Computed values

- MgS2O6F2 (space group P-3): r2SCAN+rVV10 rms displacement of Mg along c at 298 K 0.141 Å, rms displacement of Mg perpendicular to c at 298 K 0.102 Å, rms displacement of S along c at 298 K 0.124 Å, rms displacement of S perpendicular to c at 298 K 0.105 Å, rms displacement of O along c at 298 K 0.161 Å, rms displacement of O perpendicular to c at 298 K 0.123 Å
- CaCu2O4 (space group Pmna): r2SCAN+SOC (remark: The undoped crystal's own electrons and holes change the coefficient by 10 μV/K or more up to 10¹⁹ per cm³ at 900 K, and the second set's often at heavier doping and lower temperature too. Those values, of which some even have their sign reversed, hang on the gap, and on giving electrons and holes the same relaxation time. r2SCAN usually makes a gap too narrow. HSE06 gives these bands a gap of 2.52 eV) intrinsic σ/τ at 600 K 0.00029 ×10¹⁸ per Ω m s, intrinsic σ/τ at 900 K 0.020 ×10¹⁸ per Ω m s